When the aqueous-phase reaction of HF2⁻ with Ge(OH)3-GeH3 (Ge cluster model) that breaks the Ge-Ge bond (explicit solvation by 3 further H2O, 1 mol dm⁻³ etchant, by an associative mechanism) is calculated with ωB97M-V/SMD//B3LYP-D4 (remark: this method missed its lab check), the reactant-complex free energy at 25 °C, referenced to the free reactants is 16.5 kJ/mol, the G(TS1) − G(separated reactants) for Ge–F formation at 25 °C is 42.7 kJ/mol, the ΔG of the first intermediate (adduct) vs. separated reactants at 25 °C is 34.0 kJ/mol, the ΔG‡ of TS2 (Ge–Ge scission, 25 °C) measured from the separated reactants is 135.5 kJ/mol, the Gibbs free energy of the second intermediate (bond cleaved, new group on the central atom) relative to the separated reactants at 25 °C is 132.5 kJ/mol and the G(TS3, H transfer) − G(isolated reactants) at 25 °C is 133.5 kJ/mol.
When the aqueous cleavage of the Si-O bond of SiF3-OSiH3 (a cluster model of SiO2) by HF with HCl (3 further explicit waters, etchant at 1 mol/L, its parts already together, associative path) is calculated with ωB97M-V/C-PCM//B3LYP-D4 (remark: this method missed its lab check), the reactant-complex free energy at 25 °C, referenced to the free reactants is 32.1 kJ/mol, the activation free energy ΔG‡ from the isolated reactants to TS1 at 25 °C (H transfer with formation of the Si-F bond) is 48.0 kJ/mol, the ΔG of the first intermediate (adduct) vs. separated reactants at 25 °C is 42.8 kJ/mol, the second-intermediate free energy referenced to the free reactants (adduct, 25 °C) is 41.5 kJ/mol, the Int3 adduct free energy vs. free reactants (25 °C) is 28.0 kJ/mol and the free energy of the fourth transition state (Si–O bond breaking with hydrogen transfer) with respect to the isolated reactants at 25 °C is 62.2 kJ/mol.
We ran r²SCAN-D4/SMD//B3LYP-D4 on the aqueous oxidation of the Al-Sb bond of Al(OH)2(H2O)-SbH2 (a cluster model of AlSb) by H2O2 (3 further explicit waters, etchant at 1 mol/L, multistep oxidation) (remark: this method missed its lab check; includes the metal's uptake of water; the metal may hold too few waters) and found that its reactant-complex free energy at 25 °C, referenced to the free reactants is -14.8 kJ/mol, its G(TS1) − G(separated reactants) for Al–O formation at 25 °C is 5.6 kJ/mol, its free energy of intermediate 1 (bond not yet cleaved, new ligand other than water bound to the metal) at 25 °C with respect to the separated reactants is -1.0 kJ/mol, its ΔG(separated reactants → TS2) at 25 °C with 3 H transfers in TS2 is 8.2 kJ/mol, its Gibbs free energy of the second intermediate (bond intact, new non-water ligand on the metal) relative to the separated reactants at 25 °C is -13.1 kJ/mol and its Gibbs energy of the third transition state relative to the separated reactants (Sb-O forms, Al-Sb breaks, O-O breaks and H transfer, 25 °C) is -1.8 kJ/mol.
When the aqueous cleavage of the Si-O bond of SiH-O at a corner of the cage Si4O6, whose other corners bear H (a cluster model of hydrogen silsesquioxane) by F⁻ (explicit solvation by 3 further H2O, 1 mol dm⁻³ etchant, by an associative mechanism) is calculated with ωB97M-V/C-PCM//B3LYP-D4 (remark: this method missed its lab check), the reactant-complex free energy at 25 °C, referenced to the free reactants is 46.7 kJ/mol, the ΔGIM relative to the sum of the isolated reactants (adduct intermediate, T = 25 °C) is -6.1 kJ/mol, the ΔG‡(TS2) with respect to the separated reactants for Si–O bond scission at 25 °C is 0.2 kJ/mol and the Gibbs free energy change from the separated reactants to the product complex at 25 °C is -62.8 kJ/mol.